DFT results

With PBE+D3(BJ), we obtain for the θ-Al2O3(110) surface (C2/m, no. 12) (film thickness 11.4 Å) a calculated smallest direct gap of 3.344 eV. Experiment gives bulk Al2O3 (α, R-3c) a band gap of 8.7 eV (single crystal).